| crystal | case | theory | remark | electronic reaction energy [eV] | reaction free energy with each gas at 1 bar (200 °C) [eV] | reaction free energy with each gas at 1 bar (300 °C) [eV] | reaction free energy with each gas at 1 bar (400 °C) [eV] |
|---|---|---|---|---|---|---|---|
| reaction 1/3 Al(CH3)3(g) + CoCl2(g) → Co(s) + 1/3 AlCl3(g) + CH3Cl(g) | - | RPBE//rev-vdW-DF2 | this method missed its lab check, putting depositions too far uphill | -1.66 | -1.35 | -1.30 | -1.24 |
| reaction Cu(hfac)(vtms)(g) + 1/2 chd(g) → Cu(s) + Hhfac(g) + vtms(g) + 1/2 C6H6(g) | Hhfac: hexafluoroacetylacetone (enol), chd: 1,3-cyclohexadiene, hfac: hexafluoroacetylacetonate, vtms: vinyltrimethylsilane, SiC5H12 | optB88-vdW//rev-vdW-DF2 | this method missed its lab check, putting depositions too far uphill | -0.04 | -0.92 | -1.09 | -1.26 |